Simulation summary

Al₄CO₄ (Cmc2₁, No. 36) (under uniaxial strain of -0.5% in the [100] direction) was studied in v2-sregTM, where its median energy of the optical transitions equals 9.119 eV.
Pb₂Sn₂AsSb₃ (C2/m, No. 12) was studied in PET-OMAD-S (machine-learned potential), where its volume equals 28.1 Å³ per atom.